{"formula": "4H-SiC", "sg": "P6_3mc, no. 186", "case": "point defect Co_Si, on the hexagonal site of Si, net spin 4 μB at charge -1 and 3 μB at charge -2", "xc": "HISS", "remark": "the spin is unsure; such values missed their lab check", "vertical emission energy if radiative (electron capture at charge -1) [eV]": 1.43, "vertical photoionization energy (electron release from charge -2) [eV]": 2.03, "vertical emission energy if radiative (hole capture at charge -2) [eV]": 1.66, "vertical photoionization energy (hole release from charge -1) [eV]": 2.25}
{"formula": "amorphous HfO2 with 6.7 OH per nm²", "case": "reaction O-[C4H12NSi]* + Hf(NMe2)4 → O-Hf(NMe2)3* + [C4H12NSi]NMe2 (Hf(NMe2)4 = tetrakis(dimethylamido)hafnium) at a full inhibitor layer of bis(dimethylamino)dimethylsilane (bound by SiMe2(NMe2)2 + H* → SiC4H12N* + C2H7N; 1.7 per nm²), less one molecule per cell,, 1.19 nm² cell", "xc": "ωB97M-V//r2SCAN+rVV10", "remark": "not checked against measurements; one patch of a glass that a learned potential made; other bonds change too; the separated products may be too high", "reaction energy (from the separated reactants to the separated products) [eV]": -0.30}
{"formula": "Cu(111) with adsorbed CFC(O)CCO", "xc": "rev-vdW-DF2", "remark": "this method missed its lab check", "formation energy (against H2O(g), CH4(g), HF(g) and H2(g)) [eV]": 8.70}
{"formula": "Al substituting for Cu at the (101)[010] symmetric tilt grain boundary in θ-CuAl2", "case": "4.34 solute atoms per nm²", "xc": "PBEsol + Landauer transport", "remark": "the same calculation in r2SCAN missed its lab check on pure metals' clean boundaries; a lower structure of the clean boundary exists; the solute hardly binds there; the solute's site lies off the boundary plane; the solute changed the boundary's structure; may not be converged", "specific resistance added to the clean boundary's [fΩ m²]": 0.131, "specific resistance [fΩ m²]": 0.768, "mean electron reflection probability [%]": 43.7, "Landauer conductance per area [×10¹⁵ S/m²]": 0.5692}
{"formula": "bond scission of adsorbed CH3C(CH2)O that gives CH3C(CH)O* and H* on ruthenium (0001)", "xc": "RPBE//rev-vdW-DF2", "remark": "not checked against measurements", "reaction energy (each species adsorbed separately) [eV]": -0.52}
{"formula": "substitutional O at the Ni site 0.3 Å below the Ni/Si-terminated NiSi(111) surface", "case": "axes b < a < c, O relaxes off the site", "xc": "rev-vdW-DF2", "remark": "this method missed its lab check on pure metals", "substitution energy (O taken from gaseous H2O minus H2, Ni returned to ferromagnetic solid Ni) [eV]": 0.29}
{"formula": "clean Pt(111)", "case": "reaction Hf(MeCp)2Me2 → C14H19Hf* + H* (by C-H scission; Hf(MeCp)2Me2 = dimethylbis(methylcyclopentadienyl)hafnium), 1.07 nm² cell, gas at 10 Pa", "xc": "transition-state theory on optB88-vdW//r2SCAN+rVV10", "remark": "r2SCAN+rVV10 missed its lab check on sticking probabilities; a lower path may exist; a lower, reacted state exists; assumes that the H is carried off; its electronic state is in doubt; with estimated vibrations", "log10 of the net rate per site in s⁻¹, ignoring competing reactions (150 °C)": 4.1, "log10 of the net rate per site in s⁻¹, ignoring competing reactions (250 °C)": 4.1, "log10 of the net rate per site in s⁻¹, ignoring competing reactions (350 °C)": 4.0, "log10 of the net rate per site in s⁻¹, ignoring competing reactions (450 °C)": 4.0}
{"formula": "amorphous In-Ga-Zn oxide (In:Ga:Zn = 10:1:1)", "case": "In atom (bonded to 5 O at 2.10 to 2.23 Å), defect-free, quenched sample 4", "xc": "DFT-r2SCAN", "remark": "such values missed their lab check, which had only other elements; a learned potential made the glass", "quadrupole coupling C_Q of ¹¹⁵In [MHz]": -152, "field-gradient asymmetry η": 0.61}
{"formula": "a W vacancy in a stack of monoclinic HfO2(010) between W(110) electrodes with 5.6 more O per nm²", "case": "in the electrode's outer plane at interface 1, at a site bonded to 1 O + 10 W, 9.4×10¹³ per cm²", "xc": "LAK", "remark": "one site in one model; only its sign was checked against measurements", "shift of the electron barrier (positive if the effective work function rises) [eV]": -0.11}
{"formula": "the gas-phase insertion WF6 + SiF2 → W(SiF3)F5", "xc": "ωB97X-D3(BJ)", "reaction entropy at 298 K and 1 bar [J/(mol K)]": -138.0, "zero-point contribution to the reaction enthalpy [kJ/mol]": 7.1}
{"formula": "amorphous InGaZnO4 with 6.9 OH groups/nm²", "case": "N atom (in C8H25N4Zr; bonded to 2 C and Zr, and to Ga of the surface) of reacted Zr(NMe2)4 (turned into C8H25N4Zr (with H from the slab, on Ga and O)), coverage 0.86 per nm²", "xc": "r2SCAN on r2SCAN+rVV10 geometries", "remark": "one small patch, and a learned potential made the glass; the surface is metastable, as it has a lower form; other products may be lower", "Bader charge of N (ground state) [e]": -1.26, "Bader charge of N (with the core hole, counting its charge) [e]": -1.20, "adsorbate's gain of Bader electrons with the core hole (which overstates the charge transfer)": 0.25}
{"formula": "interstitial H in amorphous In-Ga oxide (In:Ga = 1:5)", "case": "180-atom sample no. 3, Fermi level at the conduction band minimum, against ½H2", "xc": "HSE06 (relaxed in HSE06)", "remark": "a learned potential made the glass; the activation energy is too high, to judge by measurements", "lowest formation energy plus long-range migration barrier (charge +1) [eV]": 0.75}